DFT results

When the removal of one surface atom as GeI(g) on (100)-(2×1) Si0.5Ge0.5 with a single H on each dimer atom, after trading 0.8 H per nm² for I (1.23 nm² cell) is calculated with RPBE//r²SCAN+rVV10 (remark: not checked against measurements; an upper bound; one random arrangement of the alloy), the E_rem, lowest value among the sites found, any ligands sourced from the surface is 4.02 eV.

When a Zn atom (bonded to 4 O; 2.45 Å from the defect) at interstitial H (charge +1; as a hydroxyl; nearest metals Zn at 2.5 Å, Zn at 2.5 Å, In at 2.6 Å, Zn at 2.7 Å and Ga at 3.1 Å) in glassy InGaZnO4 is calculated with LAK on r²SCAN geometries (remark: such values missed their lab check; a learned potential made the glass; includes a lasting rearrangement of the glass; the sign means little, as η is near 1), the ⁶⁷Zn quadrupole coupling C_Q (eQV_zz/h) is 30.0 MHz.

When the surface dissociation step N2(ad) → 2 N(ad) on rhodium(111) with a pre-existing oxygen coverage of 9.9 atoms per nm² (1.01 nm² cell) is calculated with harmonic transition-state theory on optB88-vdW//rev-vdW-DF2 (remark: the same calculation in rev-vdW-DF2 missed its lab check on clean surfaces' barriers; the barrier may be too high, as the path starts above the reactants' lowest state; the layer rearranges into a higher form than its reference, and a lower one may exist; the search may have missed a lower arrangement of the layer), the log10 of the forward rate coefficient in s⁻¹ at 200 °C is -32.6, the log10 of the forward rate coefficient in s⁻¹ at 300 °C is -25.3, the log10 of the forward rate coefficient in s⁻¹ at 400 °C is -20.2 and the log₁₀ of the reaction probability per gas-surface collision at 300 °C, without blocking by the layer is -36.9.

We ran HSE06 on r²SCAN geometries on an extra Mo atom in amorphous Zr2Al2O7 (charge 0, mean over cells) (remark: not checked against measurements; a learned potential made the glass; an electronic state is unsure) and found that its migration barrier over 10 Å from the lowest-energy site is 3.95 eV.

When the band of the scissor of AsH2 bonded to Si (one mode per cell) at the reacting site after the step AsH3(g) → AsH2* + H* (at neighbouring atoms of two dimers in one row (bare Si and bare Ge)) on clean Si(001)-2×1 (2.4 nm² cell) is calculated with r²SCAN+rVV10 (remark: not checked against measurements; this method's intensities are noisy on Si and Ge, and weak ones by twofold or more; the product may have lower forms), the IR band intensity per simulation cell (electric field along the surface normal) is 0.6 km/mol.

We ran ωB97M-V/SMD//B3LYP-D4 on the reaction Si(OH)3-SiH3 + HF2⁻ (Si-Si cleavage, aqueous, Si cluster model) (1 further explicit water, etchant at 1 mol/L, associative path) (remark: this method missed its lab check; with so few waters the separated reactants lie too high, so the etchant seems too reactive) and found that its contribution of the gas-phase electronic energy to Δ‡G at T = 25 °C is -100.8 kJ mol⁻¹, its implicit solvation contribution to the free energy barrier at 25 °C is 99.0 kJ mol⁻¹, its zero-point correction to the Gibbs free energy barrier at 25 °C is 5.4 kJ mol⁻¹, its thermal enthalpy term ΔH‡_therm of the Gibbs energy of activation at 25 °C is 1.6 kJ mol⁻¹ and its −TΔS‡ at 25 °C is 43.1 kJ mol⁻¹.

We ran transition-state theory on r²SCAN+rVV10 on the reaction Hf(NMe2)4 → Hf(NMe2)3* + NMe2* (Hf(NMe2)4 = tetrakis(dimethylamido)hafnium) at a full inhibitor layer of N,N-dimethylaniline (bound by PhNMe2 → C8H10N* + ½ H2; 2.0 per nm²) on bare tungsten(110) (1.48 nm² cell, gas at 10 Pa) (remark: not checked against measurements; from a constrained structure, not a true saddle; with estimated vibrations) and found that its log10(ν / s⁻¹) of the reaction out of the adsorbed state at 250 °C is 8.2 and its log10[k(250 °C)/s⁻¹] for the adsorbed precursor state reacting is -18.2.

We ran optB88-vdW//rev-vdW-DF2 on the SiH2I* → SiHI* + H* step on the Si-terminated IrSi(011) slab (axes b < a < c) (remark: not checked against measurements) and found that its reaction energy with each species adsorbed separately is -0.22 eV.

We ran RPBE//rev-vdW-DF2 on CHNH* → CNH* + H* on the Si-terminated tetragonal MoSi2(112) surface (remark: not checked against measurements) and found that its reaction energy with each species adsorbed separately is -0.02 eV.

When Zn-Ti co-doped wurtzite AlN with 8.33% Zn and 8.33% Ti on the cation sites (stress-free, one quasi-random Al40Zn4Ti4N48 cell) is calculated with r²SCAN+rVV10 (remark: this method missed its lab check), the thickness-extensional coupling factor squared, k_t² is 8.2 %.

When Y-doped rocksalt Al0.67Sc0.33N with 8.33% of the cation sites substituted (stress-free, one quasi-random Al28Sc16Y4N48 cell) is calculated with GGA-PBEsol (remark: not checked against measurements), the a-axis lattice parameter is 4.295 angstrom.

We ran r²SCAN+rVV10 on the etch step *Ir + *F → IrF(g) (the Ir is an adatom, and takes F from the terrace) on Ir(111) with 1.0 F per nm² on its terrace (1.02 nm² cell) (remark: the saddle may be that of another motion) and found that its Bader charge of the reacting F atom at the transition state is -0.63 e.

When the gas-phase dissociation Sr(C5Me5)⁺ → Sr + C5Me5⁺ is calculated with ωB97M-V//ωB97X-D3(BJ) (remark: not checked against measurements), the dissociation energy at 0 K is 4.72 eV.

When the reaction CoCp(CO)2* + H* → Co(CO)2* + CpH* on Si-terminated CoSi2(111) is calculated with RPBE//rev-vdW-DF2 (remark: DFT didn't follow the whole path), the activation energy Ea (reference: reactants adsorbed separately) is 1.48 eV.

When gaseous W(OSi(OH)(OSiH3)2)Cl4 is calculated with ωB97M-V//ωB97X-D3(BJ), the ground-state spin multiplicity (2S+1) is 2.

When a Zn atom (bonded to 4 O; 3.82 Å from the defect) at an O vacancy holding two H (charge +2; as one H on metal and a hydroxyl; the missing O was bonded to 3 In; nearest metals In at 2.0 Å, In at 2.3 Å, In at 2.6 Å, In at 2.9 Å and In at 3.3 Å) in amorphous In-Ga-Zn oxide (In:Ga:Zn = 5:1:6) is calculated with r²SCAN (remark: such values missed their lab check; a learned potential made the glass), the ⁶⁷Zn quadrupole coupling C_Q (eQV_zz/h) is 16.5 MHz and the quadrupole asymmetry parameter η is 0.88.

We ran optB88-vdW//rev-vdW-DF2 on the Mo(110) surface reaction step Al(CH3)3F(s) + MoOF3(s) → Al(CH3)2F(s) + MoO(CH3)F3(s), with (s) denoting an adsorbed surface species (remark: the same calculation in rev-vdW-DF2 missed its lab check; a lower minimum lies just before the saddle; only an estimate, as no saddle converged; further bonds break past the saddle) and found that its activation energy Ea (reference: reactants adsorbed separately) is 0.49 eV.

When an ordered monolayer of the carboxylic acid C13H23F3O2 (R-COOH → RCOO* + H*, R = 12,12,12-trifluorododecyl, H* on a surface anion) on bare Cu2O(111) is calculated with rev-vdW-DF2 (remark: this kind of calculation missed its lab check; a non-stoichiometric surface may be more stable; at one density or more, protons moved, so the layer isn't quite the equation's product; at one density or more, includes a rearrangement of the surface), the coverage Γ with the lowest energy per adsorbed molecule (2.15 or 3.23) is 3.23 molecules/nm².

When a surface Al atom (bonded to 3 N; 0.9 Å below the adsorbate-free surface's top heavy atom) beside reacted NF3 (split into N (on N) and 3 × F (on Al)) on clean AlN(10-10) surface (coverage 1.08 per nm²) is calculated with r²SCAN ΔSCF on r²SCAN+rVV10 geometries (remark: its lab check passed, but had no case like this; other products may be lower), the Al 2p3/2 binding energy shift relative to the substrate peak is 0.70 eV, the Al 2p3/2 XPS shift due to initial-state effects, measured from the substrate's own peak is 0.55 eV and the final-state relaxation term in BE(Al 2p3/2) − BE(substrate Al 2p3/2) is 0.15 eV.

We ran LDA on tetragonal (P42/nmc) Hf0.5Zr0.5O2 with Ga on 12.5% of the cation sites and Nb on 12.5% of the cation sites (stress-free, one quasi-random Hf12Zr12Ga4Nb4O64 cell) (remark: not checked against measurements; the tetragonal cell is distorted, and is tetragonal only on average) and found that its shortest pseudocubic lattice parameter is 4.977 angstrom, its bpc (apc ≤ bpc ≤ cpc) is 4.993 angstrom and its maximum pseudocubic lattice parameter is 5.160 angstrom.

When LiRuIn2 (Fm-3m) (r2SCAN structure) is calculated with LAK + Boltzmann transport with a constant mean free path (remark: the same calculation in r2SCAN missed its lab check; the mean Hall coefficient's sign depends on the scattering that is assumed), the ordinary Hall coefficient R0 in the weak-field limit at 295 K (negative for electron-like carriers) is -0.557 ×10⁻¹⁰ m³/C.

We ran ωB97X-D3(BJ) on gaseous SiCl(OH)2⁻ (singlet, anion of: chlorodihydroxosilicon) and found that its d(Si–Cl) is 2.340 angstrom, its center-to-ligand d_min(Si–O) is 1.709 angstrom, its maximum centre-to-ligand Si–O distance is 1.719 angstrom, its smallest angle between Si–Cl and Si–O bonds at the same Si atom is 92 degrees, its max. bond angle Cl-Si-O is 94 degrees and its θ(O–Si–O) is 103 degrees.

When the isolated neutral Li–Ar diatomic system (lowest electronic state found, spin-unrestricted) is calculated with scalar-relativistic r²SCAN, the net number of unpaired spins at a separation of 1.2 Å is 1, the net number of unpaired spins at a separation of 1.3 Å is 1, the net number of unpaired spins at a separation of 1.4 Å is 1, the net number of unpaired spins at a separation of 1.5 Å is 1, the net number of unpaired spins at a separation of 1.6 Å is 1 and the net number of unpaired spins at a separation of 1.8 Å is 1.

When CH3CH(CH3)CH3 adsorbed on Ru/Si-terminated CsCl-type RuSi(110) is calculated with detailed balance with unit sticking on rev-vdW-DF2 (remark: this method missed its lab check on binding energies), the desorption rate constant at 200 °C, log10(k/s⁻¹) is 10.6, the desorption rate constant at 300 °C, log10(k/s⁻¹) is 11.4 and the desorption rate constant at 400 °C, log10(k/s⁻¹) is 11.9.